r2SCAN meta-GGA gives Pd4Pt3Cu [C2/m] a Pd-projected spin moment magnitude from a calculation with spin-orbit coupling of 0.00 μ_B, a Pt-projected spin moment magnitude from a calculation with spin-orbit coupling of 0.00 μ_B and a net spin moment with SOC of 0.00 μB per formula unit.

r2SCAN meta-GGA predicts that CmIr3P [I4mm] has an abs(m$_s$) on Cm (SOC) of 6.54 μ_B and a net spin moment with SOC of 6.57 μB per formula unit.

r2SCAN+U+rVV10 gives RbNaMnI$_4$ [P2$_1$/m] a Mn-projected spin moment magnitude from a calculation with spin-orbit coupling of 4.48 μ_B.

r2SCAN meta-GGA gives TlCr$_3$Se$_5$ [C2/m] a Cr-projected spin moment magnitude from a calculation with spin-orbit coupling of 2.89 μ_B and a net spin moment with SOC of 3.00 μB per formula unit.

r2SCAN meta-GGA gives Li2CrOsO6 [P21/c] a Cr-projected spin moment magnitude from a calculation with spin-orbit coupling of 2.02 μ_B and an Os-projected spin moment magnitude from a calculation with spin-orbit coupling of 0.42 μ_B.

r2SCAN meta-GGA predicts that UPdIn [P-62m] has a U-projected spin moment magnitude from a calculation with spin-orbit coupling of 2.32 μ_B.

r2SCAN+U+rVV10 gives FeSbO2Cl [P1] a Fe-projected spin moment magnitude from a calculation with spin-orbit coupling of 3.44 μ_B.

r2SCAN+U+rVV10 gives Tl2PbMnCl6 [P-1] a Mn-projected spin moment magnitude from a calculation with spin-orbit coupling of 4.46 μ_B.

r2SCAN meta-GGA gives Sr$_3$PuRe$_2$N$_8$ [P-3m1] a Pu-projected spin moment magnitude from a calculation with spin-orbit coupling of 3.29 μ_B.

r2SCAN+U predicts that Ag$_2$NiNpO$_6$ [R-3] has an Ag-projected spin moment magnitude from a calculation with spin-orbit coupling of 0.14 μ_B, a Ni-projected spin moment magnitude from a calculation with spin-orbit coupling of 1.60 μ_B, a Np-projected spin moment magnitude from a calculation with spin-orbit coupling of 0.25 μ_B and a net spin moment with SOC of 1.04 μB per formula unit.

r2SCAN+rVV10 predicts that Cs$_2$La$_2$PaS$_6$ [C2/m] has a Pa-projected spin moment magnitude from a calculation with spin-orbit coupling of 0.81 μ_B and a net spin moment with SOC of 0.93 μB per formula unit.

r2SCAN meta-GGA predicts that NaRaCuF$_6$ [P312] has a Cu-projected spin moment magnitude from a calculation with spin-orbit coupling of 1.22 μ_B.

r2SCAN meta-GGA predicts that Fe$_3$Ir$_{13}$ [Amm2] has a Fe-projected spin moment magnitude from a calculation with spin-orbit coupling of 3.18 μ_B.

r2SCAN+U predicts that Cl5Rb2U [Pnma] has a U-projected spin moment magnitude from a calculation with spin-orbit coupling of 2.62 μ_B and a net spin moment with SOC of 2.90 μB per formula unit.

r2SCAN+U+rVV10 gives KCuNpCl$_6$ [P-31c] a Np-projected spin moment magnitude from a calculation with spin-orbit coupling of 2.73 μ_B and a net spin moment with SOC of 2.87 μB per formula unit.

r2SCAN+rVV10 gives Pu$_2$ICl$_3$ [C2/m] a Pu-projected spin moment magnitude from a calculation with spin-orbit coupling of 5.16 μ_B and a net spin moment with SOC of 11.72 μB per formula unit.

r2SCAN meta-GGA predicts that TiW [P2$_1$/m] has a Ti-projected spin moment magnitude from a calculation with spin-orbit coupling of 0.24 μ_B.

r2SCAN meta-GGA predicts that Na$_4$Np$_3$ZrS$_8$ [R-3m] has a Np-projected spin moment magnitude from a calculation with spin-orbit coupling of 3.48 μ_B and a Zr-projected spin moment magnitude from a calculation with spin-orbit coupling of 0.41 μ_B.

r2SCAN meta-GGA predicts that Ca2CmNbO6 [Pc] has an abs(m$_s$) on Cm (SOC) of 6.16 μ_B.

r2SCAN+U gives Li$_2$NpSnCl$_8$ [P-1] a Np-projected spin moment magnitude from a calculation with spin-orbit coupling of 2.73 μ_B and a net spin moment with SOC of 2.88 μB per formula unit.

r2SCAN+rVV10 predicts that FrCuPuSe$_3$ [Cmcm] has a Pu-projected spin moment magnitude from a calculation with spin-orbit coupling of 4.06 μ_B.

r2SCAN+U predicts that ZnPuO$_4$ [Pnc2] has a Pu-projected spin moment magnitude from a calculation with spin-orbit coupling of 1.72 μ_B and a net spin moment with SOC of 1.87 μB per formula unit.

r2SCAN meta-GGA gives Ni$_4$Pt$_3$Zn [Pmma] a Ni-projected spin moment magnitude from a calculation with spin-orbit coupling of 0.80 μ_B, a Pt-projected spin moment magnitude from a calculation with spin-orbit coupling of 0.28 μ_B and a net spin moment with SOC of 3.73 μB per formula unit.

r2SCAN meta-GGA predicts that NpTiS$_3$ [Pnma] has a Np-projected spin moment magnitude from a calculation with spin-orbit coupling of 3.53 μ_B and a Ti-projected spin moment magnitude from a calculation with spin-orbit coupling of 0.58 μ_B.